At the MACE-MPA-0+D3(BJ) (machine-learned potential) level, Li2ZrBr6 (P-31m) shows a lowest optical phonon at the zone centre (negative if imaginary) of 69.07 cm⁻¹.

According to DFT (PBEsol), orthorhombic Ru4Cu3Ag2 (Imm2) (external pressure of 6 GPa) has a volume of 13.1 Å³/atom.